Calculated properties

NaLa2TaO6 in P21/c, +3% uniaxial strain along [100] by PET-MAD-S 1.6 (machine-learned potential) -> atomic volume 13.9 Å³ per atom
monoclinic Zn₄Cs₂Rb₂As₃P in Cm by r2SCAN -> reciprocal of the direction-averaged inverse hole effective mass 0.154 m0, highest Γ-point phonon frequency of the simulation cell 305.7 cm^-1, alloy formation enthalpy from the P-3m1 parent compounds RbCsZn₂P₂ and RbCsZn₂As₂ 2.706 meV/atom
ilmenite-type ZnTiO3 in R-3, +2.25% uniaxial strain along [0001], other dimensions held by B3LYP -> theoretical smallest direct gap 5.012 eV [experiment: unstrained ZnTiO3 (R-3): band gap = 3.1 eV]
cubic CoMn intermetallic in Pm-3m by PBEsol -> near-Fermi-level density of states (DOS, window half-width ≈ 0.2 eV) 0.900 states/eV per atom, mean Fermi speed 3.222 10⁵ m/s, electron spin polarization in an energy window around EF 81.13 %, maximum spin magnetic moment on a single atom 2.732 Bohr magnetons
cubic gold nickel antimonide AuNiSb in F-43m by PBEsol -> frequency of the lowest Γ-point optical mode (negative values denote imaginary frequencies) 118.3 cm^-1, total EPC strength λ 0.454, electronic mean free path at T = 300 K 7.727 nm
hexagonal lutetium gold silicide LuAuSi in P6₃/mmc by PBEsol -> E_f -0.79 eV per atom
rhombohedral AlB₃N₃P in R3m by MACE-MPA-0 (machine-learned potential) -> atomic volume 8.5 Å³ per atom
orthorhombic ZrSi₃C₄ in Amm2 by GFN1-xTB (tight binding) (remark: without LO-TO splitting) -> highest Γ-point phonon frequency 745 cm^-1